DFT results

r2SCAN+rVV10 on rev-vdW-DF2 geometries gives an ordered monolayer of the carboxylic acid C7HF5O2 (R-COOH → RCOO* + ½ H2, R = pentafluorophenyl) on pristine (111) facet of Ir (3.14 molecules per nm², 2 per cell) (remark: this kind of calculation missed its lab check; such changes were mostly too negative) a work function change upon coating of -0.38 eV.

r2SCAN+rVV10//rev-vdW-DF2 predicts that the reaction hfac* → CF3C(O)CC(CF3)O* + H* on Al/Cu-terminated η2-CuAl(001) (axes b < c < a) (hfac: hexafluoroacetylacetonate) (remark: not checked against measurements) has a ΔrE for separately adsorbed species of 0.75 eV.

optB88-vdW//rev-vdW-DF2 gives the reaction Al(CH3)2* → Al(CH3)* + CH3* on Al-terminated NiAl(100) (remark: this method puts whole depositions too far uphill) a ΔrE for separately adsorbed species of -0.89 eV.

r²SCAN gives GaN (space group F-43m, cubic) (in tension along [100], other stresses relaxed) (remark: on a k-mesh that may miss the band edges) a theoretical energy gap Eg at tensile strain ε = 27.5% of 0.00 eV, a theoretical energy gap Eg at tensile strain ε = 30% of 0.00 eV and a theoretical energy gap Eg at tensile strain ε = 32.5% of 0.00 eV.

a collision-limit estimate on PBE0-D3(BJ) gives the gas-phase reaction Cu(C5Me5) → Cu + C5Me5 (remark: not checked against measurements) a log10 k∞ (s⁻¹), upper bound, 200 °C of -1.0, a log10 k∞ (s⁻¹), upper bound, 300 °C of 2.1 and a log10 k∞ (s⁻¹), upper bound, 400 °C of 4.2.

r2SCAN+rVV10 gives a C atom (in C2H6O3P; bonded to 3 H and O; one of 2 alike) of the adsorbed product of the step O-H* + PO(OMe)3 → O-PO(OMe)2* + MeOH on low-cristobalite SiO₂ (101) facet terminated by single silanols at 4.9/nm² (coverage 0.61 per nm²) (remark: the product may have lower forms) a C–H bond length of 1.09 Å, a C–O bond length of 1.45 Å and a Δz above the uppermost heavy atom of the adsorbate-free surface of 2.2 Å.

r2SCAN+rVV10 gives Li-P co-doped wurtzite AlN with 12.5% Li and 12.5% P on the cation sites (stress-free, one quasi-random Al36Li6P6N48 cell, uniform polarization reversal through the layered hexagonal structure) a mean anion displacement relative to the cations of 1.129 Å and an effective anion charge averaged over the switching path of -2.96 e.

r2SCAN ΔSCF on r2SCAN+rVV10 geometries predicts that a surface W atom (bonded to H and 10 W; level with the adsorbate-free surface's top heavy atom) beside intact adsorbed Ta(NMe2)5 on pristine tungsten (110) substrate (coverage 0.88 per nm²) (remark: its lab check passed, but had no case like this; partly dissociated, with a bond stretched by over 18%; at best metastable, as a reacted form is lower) has an EB(W 4f7/2) (EF = 0, calibrated to one experimental line) of 31.12 eV, a W 4f7/2 core-level shift with respect to the substrate line of -0.27 eV, an initial-state W 4f7/2 chemical shift referenced to the substrate signal of -0.11 eV and a final-state (screening) contribution to the W 4f7/2 binding energy shift from the substrate line of -0.16 eV.

RPBE//rev-vdW-DF2 predicts that the reaction Ni(Me-amd)2(g) + 4 H2O2(g) → Ni(s) + 4 CO2(g) + 4 HCN(g) + 11 H2(g) (Me-amd: N,N'-dimethylacetamidinate) (remark: this method missed its lab check, putting depositions too far uphill) has a reaction energy (electronic) of -5.18 eV, a Gibbs free energy change at 200 °C for gaseous reactants and products each at 1 bar of -16.17 eV, a Gibbs free energy change at 300 °C for gaseous reactants and products each at 1 bar of -17.94 eV and a Gibbs free energy change at 400 °C for gaseous reactants and products each at 1 bar of -19.73 eV.

LAK on r2SCAN geometries gives an In atom (bonded to 5 O at 2.07 to 2.23 Å) (the lower in coupling of 2 such) in amorphous ternary oxide containing indium and zinc in a mole ratio of 2 to 1 (defect-free, quenched sample 5) (remark: such values missed their lab check, which had only other elements; a learned potential made the glass) a nuclear quadrupole interaction constant C_Q(¹¹⁵In) of -245 MHz.

RPBE on rescaled r2SCAN geometries gives the bound S–vacancy pair, with the vacancy on the Ni site, in Ni₃Si (space group Pm-3m, cubic) (remark: not checked against measurements; the small cell strains the interstitial, raising its energy) a log10 of the vacancy concentration per host atom required to trap 50% of the S at 100 °C of -41.0, a log10 of the vacancy concentration per host atom required to trap 50% of the S at 400 °C of -23.1 and a log10 of the vacancy concentration per host atom required to trap 50% of the S at 800 °C of -14.8.

TASK gives a Si vacancy near the interface of SiO₂ on the (1-100) face of 4H-SiC (1.1 Å into the 4H-SiC from interface 2, at a site bonded to 3 C + 1 O) (remark: one site in one model; includes a wider rearrangement of the stack; its rebonding leaves an atom further out short of a bond; not converged with the cell's size; a broken-symmetry spin state; the same calculation in HSE06 missed its lab check) a defect effective U parameter centered on charge state -2 of 0.59 eV and a defect effective U parameter centered on charge state -3 of 1.09 eV.

r²SCAN gives an O atom (bonded to 3 Ga; 2.73 Å from the defect) at an O vacancy (charge +2; the missing O was bonded to 2 Ga and 1 Zn; nearest metals Ga at 1.9 Å, Zn at 2.1 Å, Ga at 2.6 Å, Ga at 3.4 Å and Ga at 3.4 Å) in amorphous In-Ga-Zn oxide (In:Ga:Zn = 1:4:1) (remark: such values missed their lab check; a learned potential made the glass; includes a lasting rearrangement of the glass) a ¹⁷O quadrupolar coupling constant C_Q of 5.70 MHz and a ηQ of 0.46.

rev-vdW-DF2 gives the band of the antisymmetric Si-C stretch of CH3 bonded to Si (mixed with the rock of CH3 bonded to Si; 2 modes per cell) at the reacting site after the step O-H* + SiMe3Cl → O-SiMe3* + HCl on hydroxylated monoclinic HfO2(-111), with 2.3 terminal OH and 2.3 bridging OH per nm² (1.3 nm² cell) (remark: such values missed their lab check in r2SCAN+rVV10; the product may have lower forms) a harmonic band position averaged over modes with intensities as weights of 665 cm^-1.

HSE06+rVV10 on r2SCAN+rVV10 geometries predicts that one Mo atom on free-standing monolayer 1T-HfSe2 with two Se vacancies, one in each face and as close as they can be (remark: not checked against measurements; may not be converged; the empty opening is metastable) has an Eb for penetration through the sheet, from the most stable site of 1.31 eV.

r2SCAN+rVV10 gives C_Se in Ge₄S₃Se (space group P-1, triclinic) (an ordered alloy) (remark: this charge state isn't settled) a carbon Bader net charge at a total defect charge of 0 of -1.44 e and a carbon Bader net charge at a total defect charge of -2 of -1.51 e.

r²SCAN predicts that an O atom (bonded to 2 In and 2 Zn; 3.59 Å from the defect) at an O vacancy holding one H (charge +1; as H on metal; the missing O was bonded to 1 In and 3 Zn; nearest metals In at 2.0 Å, Zn at 2.1 Å, Zn at 2.3 Å, Zn at 3.1 Å and Zn at 3.2 Å) in amorphous ternary oxide containing indium and zinc in a mole ratio of 1 to 5 (remark: such values missed their lab check; a learned potential made the glass) has a ¹⁷O quadrupolar coupling constant C_Q of 3.74 MHz and a ηQ of 0.53.

r²SCAN predicts that an In atom (bonded to 5 O; 3.67 Å from the defect) at interstitial H (charge +1; as a hydroxyl; nearest metals Zn at 2.4 Å, In at 2.6 Å, Zn at 2.8 Å, Ga at 3.2 Å and Ga at 3.4 Å) in amorphous In-Ga-Zn-O (In:Ga:Zn = 3:2:1) (remark: not checked against measurements; a learned potential made the glass; without the cell's charged background, about 0.2 eV higher per unit of positive charge; with the core hole its sign may differ) has an initial-state In 1s core-level shift (CLS) from the mean In binding energy in the defect-free film of -0.11 eV and an In 1s binding energy shift in the initial-state approximation, relative to the same atom without the defect of 0.12 eV.

r2SCAN+rVV10 on r2SCAN geometries gives an extra Mn atom in hydrogenated amorphous silicon carbonitride (SiCN:H) with 39% H (charge 0, mean over cells) (remark: not checked against measurements; the glass is a bond-switching model; a lower path may be missing) a migration barrier over 10 Å from the lowest-energy site of 2.73 eV.

DD-PBE0 on HSE06 geometries gives the v_O–Ge_La pair in hexagonal La₂O₃ (charge 0, spin 1/2, on the O site with 4 La at a mean 2.39 Å, about Cs symmetry, nucleus: La with 6 O at 2.32 to 2.84 Å, 3.91 Å from the atom with the most spin) (remark: this charge is never the stable one) a N↑ − N↓ in the atom's Voronoi cell of 0.079 electrons.

r²SCAN gives the Zn_In–Al_In pair in bixbyite In₂O₃ (charge -1, on the In site with 6 O at 2.18 Å and the In site with 6 O at 2.13 to 2.23 Å, atom: Zn with 6 O at 2.06 to 2.35 Å, part of the defect) a QTAIM atomic charge of Zn in the ground state of 1.35 e.

B3LYP-D4/C-PCM predicts that the initial intermediate of water attack on the Si-O bond in Si(OSiH₃)F₂-OSiH₃, a cluster model for SiO₂, in aqueous solution (4 further explicit waters, in pure water, associative path; at this point: adduct) has a silicon–oxygen separation along the bond to the leaving group of 1.643 Å.

transition-state theory on rev-vdW-DF2//r2SCAN+rVV10 predicts that the reaction N-H* + HfI4 → N-HfI3* + HI (first ligand exchange) on β-phase Si₃N₄(0001) with surface group densities of 6.0 nm⁻² (NH₂) and 6.0 nm⁻² (NH) (1.50 nm² cell) (remark: r2SCAN+rVV10 missed its lab check on barriers; a lower path may exist; the products lie above the transition state) has a log₁₀ of the first-order rate constant for reaction from the adsorbed state, in s⁻¹, at 400 °C of 9.0.

PBEsol on r2SCAN geometries predicts that Zr diffusion by exchange with a vacancy in SiTi (space group Pnma, orthorhombic) (on Ti's site, paired with a vacancy of Ti, axes b < c < a) (remark: not checked against measurements) has a solute–vacancy binding enthalpy at 0 K (positive when the pair is bound) of 0.05 eV.